DFT results

Calculations on L10 PtFe with DFT-LDA yield a computed band-gap energy of 0.00 eV.
Calculations on the (001) surface of tetragonal In2MoO6 (P42/mnm, #136) (d_slab = 14.4 Å) with r²SCAN yield a valence band maximum below the vacuum level of 4.89 eV.